r2SCAN+rVV10//rev-vdW-DF2 predicts that the reaction Ru(tmm)(CO)3* + O* → Ru(tmm)(CO)2* + CO2* on Ru(10-11) (tmm: trimethylenemethane) (remark: this method puts whole depositions too far uphill) has a surface reaction energy ΔE, each adsorbate in its own cell of 0.39 eV.
optB88-vdW//r2SCAN+rVV10 predicts that the reaction [C4H9O3P]H* + Hf(NMe2)4 → [C4H9O3P]Hf(NMe2)3* + HNMe2 (Hf(NMe2)4 = tetrakis(dimethylamido)hafnium) at a full inhibitor layer of butylphosphonic acid (bound by BuPO3H2 + OH* → PC4H10O3* + H2O; 0.7 per nm²) on methylated a-SiO2 (SiOCH model) with 2.8 Si-CH3 and 1.4 OH per nm² (A = 1.45 nm² per cell) (remark: not checked against measurements; one patch of a glass that a learned potential made; the slab may have a lower form) has an adsorbed-product state energy with respect to the isolated reactants of -2.72 eV and a ΔE, separated reactants → separated products of -1.86 eV.